Simulation summary

| Formula | Space group | System | Method | Result |
|---|---|---|---|---|
| Ti3Ru3As2P | P-6 | - | r²SCAN+rVV10 | ρ 8.03 g/cm³; energy of cohesion 5.84 eV per atom; DOS(E_F) 0.693 per eV per atom |
| Si3As4 | P2_1/m | - | r2SCAN meta-GGA | ρ 2.68 g/cm³; signed distance to the hull of all other phases (positive above) 45 meV/atom; energy of cohesion 3.72 eV per atom |
| Ag2PdO3 | Cm | temperature: 900, bands: hse06, carriers: electrons, doping: 19 | AMSET without the carriers' screening of phonons (r²SCAN's bands fitted to HSE06's, with spin-orbit coupling) | n-type carrier mobility at 900 K computed with AMSET 25 cm²/(V s); AMSET electron mobility along the second-best axis at 900 K 30 cm²/(V s); polar optical phonon (POP) fraction of intrinsic electron scattering at 900 K 79 %; polar optical phonon scattering rate of electrons in the pure crystal at 900 K 65.2 per ps; μ_e (n = 10¹⁹ cm⁻³, 900 K, AMSET) 22 cm²/(V s); n-type electrical conductivity from AMSET at a carrier density of 10¹⁹ cm⁻³ and T = 900 K 35 S/cm |
| CaIn5Pb2 | P4/mmm | (100) surface | DFT (PBEsol) | E_surf 0.55 J/m^2 |